Ca4YMg5 (P4/mmm) by r2SCAN => Curie point Tc 53 K, magnetic transition temperature (MFA) 71 K, asymptotic Curie temperature 71 K, bandwidth of spin-wave excitations 141 meV